Computed values

We ran OFR2 on KMgSbBr$_{4}$Cl$_{2}$ [C2, monoclinic] and found that its ΔE$_{mix}$ vs. P312 KMgSbCl$_{6}$ and P312 KMgSbBr$_{6}$ is -0.524 meV per atom.